Calculated properties

| Compound | Functional | Remark | Hopping diffusion barrier in the easiest direction [eV] | Barrier for exchange with a surface atom [eV] |
|---|---|---|---|---|
| a single Ru adatom on Cu(100) with Zr in a quarter of its top layer | RPBE | not checked against measurements; a lower site may have been missed; the adatom is metastable, as it's lower once it enters or rearranges the surface; it may sink or react before it hops; probably depends on the cell's size; the added element's arrangement is assumed | 0.527 | 0.018 |